DFT results

Within LAK + Landauer transport, F at the Σ5 twist boundary on the (001) plane of bcc Mo (at interstitial sites, 2.01 atoms nm⁻² of solute) (remark: the same calculation in r2SCAN missed its lab check on pure metals' clean boundaries; may not be converged) is found to have a specific resistance added to the clean boundary's of 0.3 fΩ m², a specific resistance of 1.49 fΩ m², a mean electron reflection probability of 64.0 % and a Landauer conductance per area of 0.4305 ×10¹⁵ S/m².
the gas-phase dissociative electron attachment e⁻ + B(vinyl)Cl2 → B(vinyl)Cl + Cl⁻ was studied in r2SCAN-D4//ωB97X-D3(BJ) (remark: not checked against measurements), where its thermochemical threshold energy at 0 K equals 1.51 eV.
The ligand transfer F* + GeCl4 → Cl* + GeFCl3, which hands Cl to a top Si atom (originally bonded to 3 O and 1 F) on α-cristobalite SiO2(101) with 4.9 F per nm² (1.63 nm² cell) was studied in ωB97M-V//r2SCAN+rVV10 with a CCSD(T) cluster correction (remark: r2SCAN+rVV10 missed its lab check on barriers), where its activation barrier (from the adsorbed state) equals 2.36 eV, its transition-state energy (relative to the separated reactants) equals 1.97 eV, its reverse barrier (from the adsorbed products) equals 1.61 eV and its overall barrier (largest rise from any state to a later one, desorption included) equals 2.36 eV.
Within HISS, an O vacancy with 2 N in place of 2 O beside it near the interface of amorphous HfO2 on amorphous InGaZn4O7 (0.2 Å into the amorphous HfO2 from interface 1) (remark: one site in one model; the defect moves or rebonds away from this site; a lower structure may be missing; not checked against measurements) is found to have a passivation reaction energy (negative if exothermic) exchanging atoms with N2 molecules and O2 molecules (Fermi level at mid-gap of amorphous InGaZn4O7) of 5.56 eV.
Within LAK on r2SCAN geometries, an O atom (bonded to 2 In and 1 Ga at 1.82 to 2.19 Å) in amorphous InGaZnO4 (defect-free, quenched sample 8) (remark: such values missed their lab check; a learned potential made the glass) is found to have a quadrupole coupling C_Q of ¹⁷O of 4.50 MHz.
perovskite SrTiO3 ((110) film at -0.5% biaxial strain, space group P1, pseudocubic axes a ≤ b, single domain at 0 K and fixed strain) was studied in PBEsol (remark: the same calculation in r2SCAN+rVV10 missed its lab check; a very soft mode makes the permittivity uncertain normal to the film; functionals disagree on whether it's polar; the cell is polar, so this may be a frozen ferroelectric's response; its symmetry isn't settled; omits the quantum motion that keeps real SrTiO3 non-polar), where its lowest principal static permittivity equals 270, its middle principal static permittivity equals 820 and its highest principal static permittivity equals 1080.
The C_{O}–Hᵢ pair in ordered Hf₀.₅Zr₀.₅O₂ [Pc] (polar orthorhombic phase, Hf and Zr in alternate (001) planes, charge -3, at a 4-fold site of O, C1 symmetry, local vibrational mode: the 2nd highest of 4) was studied in r2SCAN (remark: the structure may be metastable in r2SCAN), where its share of the mode's kinetic energy (on the defect's H) equals 0.96.
the dissociation of Ta(NH)I₂* into Ta(NH)I* and I* on N-terminated ε-TaN(10-11) was studied in r2SCAN+rVV10//rev-vdW-DF2 (remark: the same calculation in rev-vdW-DF2 missed its lab check), where its activation barrier from the adsorbed reactant equals 0.29 eV.
Within a mean-field microkinetic model on rev-vdW-DF2 (worse than guessing on published processes), ABC-type thermal Rh ALD on Rh(111) (A = Rh(cod)Cp, B = HI, C = H₂) (doses: 10 Pa for 2 s then 100 Pa for 10 s then 100 Pa for 10 s, with 5 s purges, cod: 1,5-cyclooctadiene) (remark: this model missed its lab check; the model has no sink for the precursor's carbon, so any that stays limits growth; by-products leave only because the model's crowding weakens their binding; self-limited growth) is found to have a net Rh growth per cycle (300 °C) of 1.3 atoms/nm² and a net Rh growth per cycle (400 °C) of 1.3 atoms/nm².
A Zn atom (bonded to 4 O; 3.71 Å from the defect) at interstitial H (charge -1; as a hydroxyl; nearest metals Ga at 2.3 Å, Ga at 2.5 Å, Ga at 2.6 Å, Zn at 3.1 Å and Zn at 3.1 Å) in non-crystalline Ga-Zn oxide of metal composition Ga:Zn = 1:2 was studied in r2SCAN (remark: such values missed their lab check; a learned potential made the glass; metals trap two of the electrons, and in HSE06 such forms are almost never as stable as charge +1), where its quadrupole coupling C_Q of ⁶⁷Zn equals 15.6 MHz and its field-gradient asymmetry η equals 0.23.
Within HSE06 ΔSCF on r2SCAN+rVV10 geometries, a surface Al atom (bonded to 4 O and F, and to O of the adsorbate; 1.7 Å below the adsorbate-free surface's top heavy atom) beside intact adsorbed HCOOH on a-Al₂O₃ (7.2 F/nm²) (areal coverage of 0.90 per square nanometer) (remark: its lab check passed, but had no case like this; one small patch, and a learned potential made the glass; the surface is metastable, as it has a lower form) is found to have a core-level Al 2p3/2 binding-energy shift (relative to the substrate's own line) of 0.75 eV.
Interstitial Fe diffusion in 3C-silicon carbide (path: the lowest for long-range travel, charge 0) was studied in r2SCAN (remark: not checked against measurements), where its migration barrier equals 2.82 eV, its migration volume (positive if pressure raises the barrier) equals 5.3 Å³, its slope of the migration barrier with tensile biaxial strain in the (001) plane (minimum over orientations) equals -147 meV/%, its slope of the migration barrier with tensile biaxial strain in the (001) plane (maximum over orientations) equals -57 meV/%, its slope of the migration barrier with tensile strain under uniaxial stress along [110] (minimum over orientations) equals -193 meV/% and its slope of the migration barrier with tensile strain under uniaxial stress along [110] (maximum over orientations) equals 38 meV/%.